DFT results

Calculations on the (10-10) surface of Hf2Se in P6_3/mmc (11.8 Å thick film) with r²SCAN yield a surface energy per unit area of 2.2 J m⁻². Calculations on the (11-20) surface of Sr2Zn2GeSn in P-6m2 (4.5 Å film) with LDA (remark: doubtful: it includes the strain energy of another functional's geometry) yield a surface energy per unit area of 0.9 J m⁻². With rev-vdW-DF2, we obtain for the (11-20) surface of WTiSi2C4 in P3m1 (4.7 Å thick film) (remark: doubtful: it includes the strain energy of another functional's geometry) a surface energy per unit area of 2.4 J m⁻². With optB88-vdW, we obtain for the (001) surface of V4Rh4Co in I4/mmm (7.3 Å film) (remark: doubtful: it includes the strain energy of another functional's geometry) a surface energy per unit area of 2.8 J m⁻². Calculations on the (100) surface of BaGaAl in P4/nmm (4.4 Å thick film) with PBEsol yield a surface energy per unit area of 0.8 J m⁻². Calculations on the (100) surface of IrBiSb in P2_1/c (12.2 Å thick film) with HISS+SOC (remark: doubtful: it includes the strain energy of another functional's geometry) yield a surface energy per unit area of 0.9 J m⁻². Calculations on the (100) surface of CaRhSi in P4/nmm (14.3 Å thick film) with TM (remark: doubtful: it includes the strain energy of another functional's geometry) yield a surface energy per unit area of 1.5 J m⁻². Calculations on the (100) surface of MgY2Ga2 in P4/mbm (3.7 Å thick film) with r²SCAN yield a surface energy per unit area of 1.4 J m⁻². With HSE06, we obtain for the (110) surface of Mg3PdAu in Cmcm (9.0 Å thick film) (remark: doubtful: it includes the strain energy of another functional's geometry) a surface energy per unit area of 1.1 J m⁻². With PBEsol, we obtain for the (11-20) surface of PtAuAg2 in R-3m (5.6 Å thick film) a surface energy per unit area of 1.5 J m⁻². Calculations on the (110) surface of In2Ge in Fm-3m (7.2 Å thick film) with PET-OMAD-S (machine-learned potential) yield a surface energy per unit area of 0.4 J m⁻². Calculations on the (010) surface of CdHgSe2 in Cm (6.5 Å film) with r²SCAN yield a surface energy per unit area of 0.3 J m⁻². Calculations on the (11-20) surface of ScAu2AgGa2 in P-3m1 (4.4 Å thick film) with PET-OMAD-S (machine-learned potential) yield a surface energy per unit area of 1.0 J m⁻². With PBEsol, we obtain for the (10-10) surface of Sc6Zr2Ag in P-62m (21.8 Å thick film) a surface energy per unit area of 1.6 J m⁻². Calculations on the (001) surface of CaCO3 in P-1 (6.2 Å thick film) with MACE-MPA-0 (machine-learned potential) yield a surface energy per unit area of 0.4 J m⁻². Experiment gives CaCO3 (R-3c) a surface energy of 0.23 J/m² (single crystal, solid-vapour). With r²SCAN, we obtain for the (100) surface of Fe2CoPdNi2 in C2/m (11.3 Å thick film) a surface energy per unit area of 2.1 J m⁻². Calculations on the (010) surface of AgSbSe in Pnma (4.3 Å thick film) with LDA (remark: doubtful: it includes the strain energy of another functional's geometry) yield a surface energy per unit area of 0.4 J m⁻². With PET-MAD-S 1.6+D3(BJ) (machine-learned potential), we obtain for the (100) surface of Ba2CdAsBi in Cmc2_1 (7.1 Å thick film) a surface energy per unit area of 0.8 J m⁻². With r2SCAN+SOC, we obtain for the (100) surface of Pd4Au2Cu5 in C2/m (12.8 Å thick film) (remark: doubtful: it includes the strain energy of another functional's geometry) a surface energy per unit area of 1.7 J m⁻². With MS-PBEl, we obtain for the (100) surface of FeIr2Pt in I-4m2 (7.6 Å thick film) (remark: doubtful: it includes the strain energy of another functional's geometry) a surface energy per unit area of 2.7 J m⁻². Calculations on the (100) surface of Zr4NiGa in I422 (13.3 Å thick film) with r²SCAN yield a surface energy per unit area of 2.0 J m⁻². With r2SCAN+rVV10, we obtain for the (10-10) surface of LaNiAl4Ge2 in R-3m (5.9 Å thick film) a surface energy per unit area of 1.6 J m⁻². Calculations on the (100) surface of RaPo3 in P4/mbm (16.5 Å thick film) with PBEsol yield a surface energy per unit area of 0.3 J m⁻². With HSE06, we obtain for the (110) surface of Cu2SnS2Se in Cmc2_1 (5.8 Å thick film) (remark: doubtful: it includes the strain energy of another functional's geometry) a surface energy per unit area of 0.4 J m⁻². Calculations on the (100) surface of ZnIn5Ga4 in C2/m (8.4 Å thick film) with r2SCAN+D3(BJ)-ATM (remark: doubtful) yield a surface energy per unit area of 0.5 J m⁻². With r²SCAN, we obtain for the (10-10) surface of BaPdIn in P-62m (6.7 Å thick film) a surface energy per unit area of 0.6 J m⁻². Calculations on the (10-10) surface of La3RhIn3Sn2 in P-62m (6.6 Å thick film) with HSE06 (remark: doubtful: it includes the strain energy of another functional's geometry) yield a surface energy per unit area of 0.9 J m⁻². With PET-OMAD-S (machine-learned potential), we obtain for the (010) surface of YAu6Al in C2/m (10.8 Å thick film) a surface energy per unit area of 1.2 J m⁻². With HISS, we obtain for the (100) surface of LuPb2 in I4/mmm (9.6 Å film) (remark: doubtful: it includes the strain energy of another functional's geometry) a surface energy per unit area of 0.8 J m⁻². Calculations on the (100) surface of InAu2Sb in Pmmn (4.4 Å thick film) with MACE-MPA-0 (machine-learned potential) yield a surface energy per unit area of 0.4 J m⁻². Calculations on the (100) surface of Y2ScIn2 in P4/mbm (15.6 Å film) with PBEsol yield a surface energy per unit area of 1.4 J m⁻². With r²SCAN, we obtain for the (010) surface of HgGa2Se2 in C2/m (5.6 Å thick film) (remark: doubtful: it includes the strain energy of another functional's geometry) a surface energy per unit area of 0.5 J m⁻².